Computed values

a Ga dangling bond (backed by three N) near the interface of SiO2 on the polar faces of GaN, 0.7 Å into the GaN from interface 1, the Ga face, (0001), of GaN against SiO2, total charge 0, reaction: among the atoms of Ga• + HCl, a step that breaks O-H and forms Ga-Cl
functional: r2SCAN+rVV10
remark: one path at one site in one model; a more direct path may be much lower; a doubtful saddle; no saddle lies above both ends; the products have a lower arrangement; not checked against measurements
reverse reaction barrier: 0.00 eV

low-density amorphous structure of InGaZnO4 at 5.24 grams per cubic centimetre, In atom (bonded to 4 O and 1 H; to 5 O without the defect; 2.09 Å from the defect) at an O vacancy holding one H (charge -1; as H on metal; the missing O was bonded to 1 In and 2 Zn; nearest metals In at 1.7 Å, Zn at 1.8 Å, Zn at 1.9 Å, Zn at 2.5 Å and Zn at 3.2 Å)
functional: r2SCAN meta-GGA
remark: such values missed their lab check, which had only other elements; a learned potential made the glass; metals trap two of the electrons, and in HSE06 such forms are almost never as stable as charge +1
QCC C_Q for In-115: -226 MHz
ηQ: 0.02

amorphous HfO2 surface with an OH density of 6.7 nm⁻², reaction O-H* + Hf(NMe2)4 → O-Hf(NMe2)3* + HNMe2 (Hf(NMe2)4 = tetrakis(dimethylamido)hafnium), lateral cell area: 1.19 nm²
functional: r2SCAN+rVV10
remark: one patch of a glass that a learned potential made
Bader charge on the reacting O atom in the transition state: -1.37 e
Bader charge on the reacting H atom in the transition state: 0.58 e
Bader charge on the reacting Hf atom in the transition state: 2.52 e
Bader charge on the reacting N atom in the transition state: -1.24 e

self-trapped-hole peroxide state (q = +2) in amorphous Ga2O3, on atoms up to a few Å from a valence-band-edge O atom initially bound to Ga (1.84 Å), Ga (1.92 Å) and Ga (2.11 Å)
functional: HSE06 hybrid DFT
remark: a learned potential made the glass; not checked against measurements, and a related check on crystals missed; a single hole may be bound too weakly; one site in one model; a lower form of another sort isn't counted
defect correlation energy U_eff: -0.97 eV

gas-phase dissociative electron attachment e⁻ + AcOtBu → (CH3)3COC(O)CH2⁻ + H, parent molecule: tert-butyl acetate
functional: r2SCAN-D4//ωB97X-D3(BJ)
remark: not checked against measurements
thermochemical reaction threshold ΔE(0 K): 2.43 eV

amorphous WO3 slab with a surface OH density of 4.1 per nm², modeling the native oxide on tungsten, reaction O-H* + Hf(NMe2)4 → O-Hf(NMe2)3* + HNMe2 (Hf(NMe2)4 = tetrakis(dimethylamido)hafnium) at a full inhibitor layer of acetic acid (bound by AcOH + OH* → C2H3O2* + H2O; 3.4 per nm²), 1.46 nm² supercell, gas pressure 10 Pa
functional: transition-state theory on r2SCAN+rVV10
remark: not checked against measurements; from a constrained structure, not a true saddle; may be too low, as electrons probably enter the slab's coarsely sampled conduction band; one patch of a glass that a learned potential made; the true top may be higher; with estimated vibrations
Arrhenius Ea of the reaction from the adsorbed state at 250 °C: 0.72 eV
lg(A/s⁻¹) for the forward reaction of the adsorbed reactant, T = 250 °C: 13.4
log10 k_fwd (k_fwd in s⁻¹, adsorbed reactant) at 250 °C: 6.5
common logarithm of the rate coefficient for the reverse process (per second) at 250 °C: 3.3
lg of the reactive collision probability at the surface at 250 °C: -2.9

HfIrGe in Pnma, r2SCAN structure, axes b < a < c
functional: GGA-PBEsol
Fermi velocity averaged over the Fermi surface: 2.93 ×10⁵ m/s

NbNiTe5 in Cmcm, no. 63, r2SCAN-relaxed structure, a < b < c
functional: PBEsol + Boltzmann transport with a constant mean free path
remark: the same calculation in r2SCAN missed its lab check; without dispersion, so weakly bound layers or chains may lie too far apart; a component's sign depends on the scattering that is assumed; so anisotropic that a polycrystal's value can lie far from the mean
ordinary RH (B ∥ a, B → 0, 295 K): -34.4 ×10⁻¹⁰ m³/C
initial slope dρ_H/dB of the ordinary Hall resistivity for B ∥ b at 295 K (negative if electron-like): 3.64 ×10⁻¹⁰ m³/C
295 K low-field ordinary Hall coefficient (B along c, electrons negative, holes positive): 6.75 ×10⁻¹⁰ m³/C
ordinary Hall coefficient R0 in the weak-field limit at 295 K, averaged over directions (negative for electron-like carriers): -7.99 ×10⁻¹⁰ m³/C

Co_3 supported on non-terminated Si(100) with a p(2×2) buckled-dimer structure, prior to any reaction with the substrate
functional: r2SCAN+rVV10
remark: this method missed its lab check; an atom lies within the surface; rests on an intact structure that is metastable against reacting with the surface; the flat form isn't level
energy of the heaped or upright form less the flat-lying form: -0.23 eV

adsorbate-free Ru(0001) compared to AlN(0001) with its top-layer Al atoms fully covered by NH2 and NH3 in a 3:1 ratio, initial uptake of bis(ethylcyclopentadienyl)ruthenium after the inhibitor bis(dimethylamino)dimethylsilane (100 Pa; a layer with a one-molecule gap in each cell wherever it stays), under 10 Pa of precursor
functional: transition-state theory on r2SCAN+rVV10 (no better than guessing on published processes)
remark: this method missed its lab check on sticking probabilities; first steps on ideal surfaces, not a film's selectivity; this approach missed its lab check on selectivity; uptake on AlN may be too low; uptake on Ru(0001) may be too high
log10 of the Ru(0001)/AlN uptake rate ratio at 150 °C: 36.6
log10 of the Ru(0001)/AlN uptake rate ratio at 250 °C: 30.5
log10 of the Ru(0001)/AlN uptake rate ratio at 350 °C: 26.2

gas-phase dissociation InMe3(thf) → InMe3 + THF, thf: tetrahydrofuran
functional: PBE0-D3(BJ)//ωB97X-D3(BJ)
remark: not checked against measurements
BDE at 0 K: 0.53 eV

the reaction SiHI2* → SiHI* + I* on Si-terminated TaSi2(10-12)
functional: harmonic transition-state theory on r2SCAN+rVV10//rev-vdW-DF2
remark: the same calculation in rev-vdW-DF2 missed its lab check on barriers; no saddle, as the path falls straight to the products
log10(k1/s⁻¹), forward step, T = 200 °C: 11.3
log10(k1/s⁻¹), forward step, T = 300 °C: 11.4
log10(k1/s⁻¹), forward step, T = 400 °C: 11.5

amorphous In-Ga-Zn oxide (In:Ga:Zn = 2:2:1), O atom (bonded to 2 In and 1 Ga; 2.90 Å from the defect) at interstitial H (charge -1; as H on metal; nearest metals In at 1.7 Å, Ga at 2.5 Å, Ga at 2.6 Å, Ga at 3.3 Å and Ga at 3.3 Å)
functional: HSE06 on r2SCAN geometries
remark: such values missed their lab check; a learned potential made the glass; the structure isn't a minimum in HSE06; usually not the lowest form at this charge
C_Q(¹⁷O): 5.51 MHz

dissociative electron attachment to gas-phase WH2Cl yielding H⁻ and WHCl
functional: PBE0-D3(BJ)//ωB97X-D3(BJ)
remark: not checked against measurements
thermochemical reaction threshold ΔE(0 K): 2.28 eV

GaN in P63mc, no. 186, B4 structure, fully relaxed (pure) shear in the (10-10)[-12-10] system
functional: GGA-PBEsol
shear component of the Cauchy stress at an imposed shear strain of 1.4%: 1.51 GPa
shear component of the Cauchy stress at an imposed shear strain of 3.5%: 3.76 GPa
shear component of the Cauchy stress at an imposed shear strain of 7%: 7.35 GPa
shear component of the Cauchy stress at an imposed shear strain of 10.5%: 10.7 GPa
shear component of the Cauchy stress at an imposed shear strain of 14%: 13.6 GPa
shear component of the Cauchy stress at an imposed shear strain of 17.5%: 16.0 GPa

cyclo-CCCH2CCCHCHCH adsorbed on the Al/Ir-terminated IrAl(110) surface
functional: RPBE//rev-vdW-DF2
remark: the same calculation in rev-vdW-DF2 missed its lab check
reaction energy of formation from gaseous CH4 and gaseous H2: 12.35 eV

amorphous TiO2 surface with an OH density of 4.1 nm⁻², HfCl4 adsorbed on a full inhibitor layer of trimethoxy(propyl)silane (bound by Si(nPr)(OMe)3 + H* → SiC5H13O2* + CH4O; 2.0 per nm²), 1.46 nm² supercell, gas pressure 10 Pa
functional: transition-state theory on ωB97M-V//r2SCAN+rVV10
remark: not checked against measurements; it binds more strongly between the inhibitors; one patch of a glass that a learned potential made; with estimated vibrations
log10 of the fractional coverage of physisorbed or chemisorbed intact molecules in equilibrium with the gas at 250 °C, not counting reactions: 0.0

SiO2 on the (0001) and (000-1) surfaces of 4H-SiC, added C atom (bonded to 1 C at 1.42 Å and 3 Si at 1.80 to 1.94 Å; 3.1 Å into the 4H-SiC from the interface at the Si face (0001) of 4H-SiC) at interstitial C (charge -1; spin moment 1 μB; 3.1 Å into the 4H-SiC from the interface at the Si face (0001) of 4H-SiC) in a stack
functional: PBEsol ΔSCF on HSE06 geometries
remark: atoms' shifts narrowly missed their lab check; one small model of the interface
C 1s ΔBE (initial-state part, ref. mean BE inside 4H-SiC without the defect): -0.95 eV
core-hole screening component of the carbon 1s XPS shift from the mean peak position inside the 4H-SiC without the defect: -0.09 eV

cubic BAs in F-43m, F on As's site
functional: r2SCAN with HSE06 band edges
donor level (+1/0) above Ev: 0.64 eV
donor level (+1/0) below Ec: 1.19 eV
acceptor level (0/-1) above Ev: 1.13 eV
acceptor level (0/-1) below Ec: 0.69 eV

an isolated pair of neutral C and Cs atoms, lowest electronic state found, relative to the separate atoms
functional: scalar-relativistic Hartree-Fock
remark: not checked against measurements
interatomic potential at 0.45 Å: 957.1 eV
interatomic potential at 0.5 Å: 717.0 eV
interatomic potential at 0.6 Å: 416.8 eV
interatomic potential at 0.7 Å: 257.2 eV
interatomic potential at 0.8 Å: 167.2 eV
interatomic potential at 0.9 Å: 111.6 eV

substrate-free film of 3 cation layers cut parallel to (0001) from a wurtzite-type AlN crystal (P63mc), 2×2 cell, with 1 × (N³⁻ added on the positive face and N³⁻ taken off on the negative face) per 33 Å² cell
functional: PBEsol on r2SCAN+rVV10 geometries
remark: not checked against measurements; unsure, as the film's gap is nearly or fully closed in r2SCAN+rVV10; rough, as the bare film leaves this phase
reaction energy ΔEr for placing charges on the bare slab's two surfaces (per pair, exothermic if negative): 5.629 eV

the product complex of the gas-phase reaction Ru(EtCp)2 + SiH(NH2)3 → RuH(EtCp) + Si(NH2)3(cyclo[C(CH2CH3)CHCHCHCH]), singlet; second reactant: a molecular model of a hydride on nitride; surface modeled: silicon nitride
functional: ωB97X-D3(BJ)
S − ΣS(free reactants) at 298 K, 1 bar: -198.6 J/(mol K)
Σq_Hirshfeld (atoms of reactant 1): 0.02 e

the reaction Ru(chd)* → Ru* + chd* on Ru(0001) precovered with 1.9 C6H6 per nm², 1.59 nm² cell, chd: 1,3-cyclohexadiene
functional: harmonic transition-state theory on optB88-vdW//rev-vdW-DF2
remark: the same calculation in rev-vdW-DF2 missed its lab check on clean surfaces' barriers; the saddle is mainly another motion than the bond's breaking
log10(k1/s⁻¹), forward step, T = 200 °C: -13.1
log10(k1/s⁻¹), forward step, T = 300 °C: -8.8
log10(k1/s⁻¹), forward step, T = 400 °C: -5.7
log10 of the reverse rate constant in s⁻¹ at 300 °C, per site at unit coverages: -3.1

gas-phase reaction Si(CH3)3(N(CH3)2) + Si(OCH3)(OSiH3)3 → Si(CH3)3(OCH3) + Si(OSiH3)3(N(CH3)2), second reactant: a molecular model of a methoxy group; surface modeled: silica
functional: PBE0-D3(BJ)//ωB97X-D3(BJ)
remark: not checked against measurements; part of the path wasn't followed, so the barrier may be higher
enthalpy barrier at 298 K with respect to the free reactants on the singlet potential energy surface: 62.2 kJ/mol

Mo in Im-3m, Ta on Mo's site at the 1/2⟨111⟩ screw dislocation, Burgers vector 1/2⟨111⟩, line along ⟨111⟩, one defect per 8.1 Å of line
functional: GGA-PBEsol
nearest-neighbor distance of Ta at the dislocation core: 2.68 angstrom
q_Löwdin(Ta) at the dislocation core: 0.04 e
lowest-energy site to core center distance: 5.3 angstrom
excess Voronoi volume of its most stable site in the clean dislocation core: 0.6 %

silanol-terminated alpha-quartz SiO2(0001) (9.7 OH nm⁻², all geminal), ordered monolayer of the aminosilane C16H37NSi (O-H* + R-SiMe2(NMe2) → O-SiMe2R* + HNMe2, R = dodecyl)
functional: optB88-vdW on rev-vdW-DF2 geometries
remark: this kind of calculation missed its lab check
grafting density giving the lowest per-molecule energy (of 1.95, 2.44 and 3.25): 1.95 molecules/nm²

SiClN(CH3)2(a) → N(CH3)2(a) + SiCl(a) on the (110) face of CsCl-prototype RuSi terminated by both Ru and Si
functional: harmonic transition-state theory on rev-vdW-DF2
remark: this method missed its lab check on barriers
log10(k1/s⁻¹), forward step, T = 200 °C: 2.2
log10(k1/s⁻¹), forward step, T = 300 °C: 4.1
log10(k1/s⁻¹), forward step, T = 400 °C: 5.5
log10 of the reverse rate constant in s⁻¹ at 300 °C, per site at unit coverages: 11.4

zinc-blende GeSi in F-43m, no. 216, gold at the germanium position, ordered approximant, net defect charge -1 e
functional: HSE06 hybrid DFT
remark: rough, as its electronic state depends on the k-points
interatomic separation r(Au-Si) for the 4 Si atoms closest to Au: 2.38 angstrom

non-crystalline In–Ga–Zn oxide with [In]:[Ga]:[Zn] = 10:1:1, In atom (with a share of the trapped electrons; neighbours O at 2.16, 2.23, 2.33 and 2.55 Å; nearest metal In at 3.20 Å; 3.32 Å from the defect) at interstitial H (charge -1; as a hydroxyl; nearest metals In at 2.5 Å, In at 2.8 Å, In at 2.8 Å, Ga at 2.8 Å and Zn at 2.9 Å)
functional: r2SCAN meta-GGA
remark: not checked against measurements; a learned potential made the glass; it may ionize in a larger cell; metals trap two of the electrons, and in HSE06 such forms are almost never as stable as charge +1; includes a lasting rearrangement of the glass; without the cell's charged background, about 0.2 eV higher per unit of positive charge; with the core hole its sign may differ
initial-state In 1s binding energy relative to the average for indium in the defect-free film: 0.15 eV
initial-state In 1s core-level shift (CLS) from the same atom's binding energy in the pristine structure: 0.11 eV

intermediate of the gas-phase ligand exchange Ru(Me-amd)2(CO)2 + BH3 → RuH(Me-amd)(CO)2 + BH2N(C(CH3)(NCH3))(CH3), singlet, with both the old and the new bonds; Me-amd: N,N'-dimethylacetamidinate
functional: ωB97X-D3(BJ)
separation of the boron and nitrogen atoms between which the reaction forms a bond: 1.55 angstrom
Mayer bond index of the B-N bond that the reaction creates: 0.83

GeCl4 adsorbed on bare NiSi(010), in the setting Pnma, whose b is the shortest axis, coverage 0.89 per nm², reacted: split into GeCl3 (on Ni and Si) and Cl (on Si), 1 Ge-Cl bond opened
functional: r2SCAN+rVV10
remark: not checked against measurements; the thin slab distorts; the surface is metastable, as it has a lower form; other products may be lower
adsorption energy with surface reaction, referenced to the gas-phase molecule (exothermic negative): -3.54 eV

F interstitial in amorphous In-Ga-Zn-O (In:Ga:Zn = 1:1:2), fluoride when the charge is -1, F bridging Zn, Zn and In at 1.98, 2.04 and 2.46 Å respectively, Fermi level at the CB minimum, μ_F taken from ½F2
functional: HISS
remark: a learned potential made the glass; not checked against measurements; one site in one model
ΔEf (charge -1): -4.24 eV